First-principles data

crystal  symmetry  system  method  remark  result  experiment
wurtzite-stannite CdCu2GeS4  Pmn2_1  Bi atom occupying a Ge lattice site (BiGe), site fraction 1/4  HSE06 hybrid DFT  -  calculated width of the largest electronic gap close to E_F 1.380 eV; calculated energy gap between occupied and unoccupied states 0.000 eV  undoped CdCu2GeS4 (orthorhombic, Pmn21): band gap = 2.05 eV
hafnium vanadium phosphide (HfV6P4)  P-6m2  -  r2SCAN meta-GGA  -  a 7.235 Å; c lattice constant 3.259 Å  -
indium telluride (In3Te4)  R-3m  Au atom occupying an In lattice site (AuIn) (site 2 of 2), site fraction 1/12  HSE06+D3(BJ)  -  substitution energy 1.34 eV  -
Bi3Sb9Se10Cl2Te6  P1  close dopant pair  HSE06+D3(BJ)  doubtful: it includes the strain energy of another functional's geometry  binding energy E_b of the defect pair (negative for attraction) -0.190 eV  -